Calculated properties

r2SCAN+rVV10 run on NH2/NH-terminated amorphous Si3N4 (4.3 NH2/nm², 4.3 NH/nm²), MoF6 adsorbed on a full inhibitor layer of acetic acid (bound by AcOH + NH2* → C2H3O2* + NH3; 4.3 per nm²), less one molecule per cell,, surface cell area 1.16 nm² (remark: one patch of a glass that a learned potential made; the slab has a lower form) finished: closest F···H contact, F of the molecule to H of the surface = 2.20 Å, closest Mo···N contact, Mo of the molecule to N of the surface = 2.26 Å, height of the precursor Mo atom above the topmost heavy atom of the undisturbed layer = -0.9 Å, sum of the Bader net atomic charges over the adsorbed molecule = -0.37 e